Calculated properties

When Cd4ZnO5 [Cmc21] is calculated with r²SCAN+rVV10, the formation energy per atom is -1.34 eV/atom.
We ran r2SCAN on a (100)-oriented surface of ScTi5N4 [C2/m, No. 12] and found that its surface energy γ is 1.70 J/m^2.
We ran r²SCAN+rVV10 on a (132)-oriented surface of Zn2InSbTe2 [Imm2, No. 44] and found that its surface energy γ is 0.48 J/m^2.
When hexagonal BTO is calculated with HSE06, the net magnetization is 0.00 μB/atom.
We ran r2SCAN on a (010)-oriented surface of MgTiO3 (magnesium metatitanate) [P21/c, No. 14] and found that its surface energy γ is 1.18 J/m^2.
We ran the study of adsorption in HSE06 (starting from r²SCAN's structures) on a (110)-oriented surface of ZnIn2GeN4 [Pmn21, No. 31] and found that its ΔE_O* (HSE06) is 2.25 eV, its ΔE_S* (HSE06) is -0.63 eV and its HSE06 adsorption energy difference ΔE_O* − ΔE_S* is 2.88 eV.
We ran r²SCANh on EuAg7ZnIn7Te12Se4 [P1, No. 1] and found that its formation energy per atom is -0.52 eV/atom.
We ran r2SCAN on HfTa2C3 [P63mc, No. 186] and found that its average volume per atom is 11.5 Å³ per atom.